Simulation summary

Formula, Space group, Case, Method, Remark, Surface energy per unit area [J m-2]
AgCuZnSnTe4, I-4, (213) surface, r²SCAN+rVV10, may be polar, 0.5
(201̄) Cu₂TiTe₃ surface, "C2/m, no. 12", -, r²SCAN+rVV10, -, 0.3
(101̄0) Ga₇Te₁₀ surface, "R32, no. 155", -, r²SCAN+rVV10, -, 0.4
(100) Cd₂ZnTe₂S surface, "Cmc2₁, no. 36", -, r²SCAN+rVV10, -, 0.4
(011̄) BiZrO₄ surface, "P1̄, no. 2", -, r²SCAN+rVV10, -, 0.9
Zn4Si2O7(OH)2·H2O, Imm2, (310) surface, r²SCAN, perhaps lowered by a distortion, 0.7
(100) A15 Nb₃Ge surface, -, -, r²SCAN, -, 2.2
(112) Hf₈Ni₄N surface, "Imma, no. 74", NM calculation, r²SCAN, -, 2.2
(100) KLiSO₄ surface, "Pna2₁, no. 33", -, r²SCAN, -, 0.4
CaZr2Ir2, I4/mmm, (103) surface, r²SCAN, -, 1.5
(111) Sm₃Au₃Bi₄ surface, "I4̄3d, no. 220", -, r²SCAN, may be polar, 0.9
(110) CaAg₂Ga surface, "Pnma, no. 62", -, r²SCAN, -, 0.9